{"formula": "ordered K1.5Na0.5CuAs", "sg": "Pmm2", "xc": "r2SCAN", "density ρ [g/cm³]": 3.31, "formation energy with respect to competing phases [meV/atom]": 26, "E_coh per atom [eV per atom]": 2.58}
{"formula": "NiAsP", "sg": "P2/m", "xc": "r2SCAN", "density ρ [g/cm³]": 6.08, "formation energy with respect to competing phases [meV/atom]": 34, "E_coh per atom [eV per atom]": 3.96, "density of states at the Fermi energy [per eV per atom]": 0.29}